First-principles data

## In3Ga2AlN6 (Cm), neutral Ga vacancy (site 2 of 2), 36-atom cell, from the pure elements
r2SCAN results
formation energy E$_f$: 7.23 eV

## NbMoPd$_2$Si$_2$ (Pmn2$_1$), neutral Pd vacancy (VPd) (site 1 of 2), 24 atoms per supercell, pure elements as reference
PET-MAD-S 1.6 (machine-learned potential) results
formation energy E$_f$: 1.60 eV

## WMoN$_2$ (P$\bar{6}$m2), neutral W vacancy (VW), 36 atoms per supercell, pure elements as reference
r2SCAN results
remark: doubtful
formation energy E$_f$: -1.91 eV

## SnSi$_4$Ge$_5$ (Cm), neutral Si vacancy (VSi) (site 2 of 2), 30 atoms per supercell, pure elements as reference
MACE-MPA-0 (machine-learned potential) results
formation energy E$_f$: 1.86 eV

## fcc Ir (Fm-3m), neutral Ir vacancy, 27-atom cell, from the pure elements
PET-MAD-S 1.6 (machine-learned potential) results
formation energy E$_f$: 2.05 eV
experimental value: Ir (Fm-3m): vacancy formation energy 1.97 eV

## monoclinic ZrO2 (P21/c), neutral O vacancy (4-fold site), 24-atom cell, O-rich
PBEsol results
remark: doubtful: it includes the strain energy of another functional's geometry
formation energy E$_f$: 6.25 eV

## HfPtSe2Te2 (P3m1), neutral Hf vacancy, 24-atom cell, from the pure elements
rVV10 results
formation energy E$_f$: 4.02 eV

## HfSTe (P3m1), neutral Hf vacancy, 27-atom cell, from the pure elements
PBE+D3(BJ) results
formation energy E$_f$: 4.62 eV

## Hf$_3$ZrO$_8$ (I$\bar{4}$2m), neutral H interstitial defect (H$_\text{i}$), 24 atoms per supercell, pure elements as reference
PBEsol results
remark: doubtful: it includes the strain energy of another functional's geometry
formation energy E$_f$: 2.61 eV

## Zr$_3$PtS$_4$Te$_4$ (Pm), neutral S vacancy (VS) (site 3 of 4), 24 atoms per supercell, pure elements as reference
rev-vdW-DF2 results
remark: doubtful: it includes the strain energy of another functional's geometry
formation energy E$_f$: 4.07 eV

## β-MoB (Cmcm), neutral B vacancy (VB), 28-atom cell, Mo-rich growth conditions
PBEsol results
formation energy E$_f$: 0.13 eV

## Hf$_2$Ti$_5$N$_7$ (P$\bar{1}$), neutral Hf vacancy (VHf), 28 atoms per supercell, pure elements as reference
PET-OMat-S (machine-learned potential) results
formation energy E$_f$: 3.25 eV

## tetragonal Be$_{12}$Ti, neutral Ti vacancy (VTi), 52-atom cell, Be-rich growth conditions
LDA results
remark: doubtful: it includes the strain energy of another functional's geometry
formation energy E$_f$: 2.52 eV

## tetragonal WSi2 (I4/mmm), neutral W vacancy, 27-atom cell, W-rich
LDA results
formation energy E$_f$: 3.42 eV

## Sr3CaSi8 (R32), neutral Si vacancy (site 2 of 2), 24-atom cell, from the pure elements
PET-OMat-S (machine-learned potential) results
formation energy E$_f$: 0.69 eV

## Bi2Ti4O11 (C2/m), neutral Ti interstitial, 34-atom cell, from the pure elements
r2SCAN results
remark: doubtful: it includes the strain energy of another functional's geometry
formation energy E$_f$: -0.36 eV

## Hf$_3$ZrC$_2$N$_2$ (Pmm2), neutral Hf vacancy (VHf) (site 2 of 3), 32 atoms per supercell, pure elements as reference
PBEsol results
formation energy E$_f$: 5.54 eV

## hcp Mg (P63/mmc), neutral N interstitial, 36-atom cell, from the pure elements
PET-MAD-S 1.6 (machine-learned potential) results
formation energy E$_f$: -1.52 eV

## WSeTe (P63mc), neutral W-on-Te antisite, 24-atom cell, from the pure elements
rVV10 results
formation energy E$_f$: 4.38 eV

## Na$_6$GeSe (P$\bar{6}$m2), neutral Na vacancy (VNa) (9-fold site), 24 atoms per supercell, pure elements as reference
PBEsol results
formation energy E$_f$: 0.76 eV

## Ge$_3$Si$_3$N$_8$ (P$\bar{6}$), neutral Ge-on-Si antisite (GeSi), 28 atoms per supercell, pure elements as reference
PBE results
formation energy E$_f$: 2.51 eV

## TiTaCN (R3m), neutral Ta vacancy, 28-atom cell, from the pure elements
PET-OMat-S (machine-learned potential) results
formation energy E$_f$: 2.86 eV

## Ru$_2$RhNiAl$_4$ (Pmm2), neutral Al vacancy (VAl) (next to 6 Al, 2 Rh and 6 Ru), 32 atoms per supercell, pure elements as reference
r2SCAN results
formation energy E$_f$: 4.55 eV

## WIrO$_4$ (I4$_1$md), neutral Ir-on-W antisite (IrW), 24 atoms per supercell, pure elements as reference
r2SCAN+SOC results
remark: doubtful: it includes the strain energy of another functional's geometry
formation energy E$_f$: 2.46 eV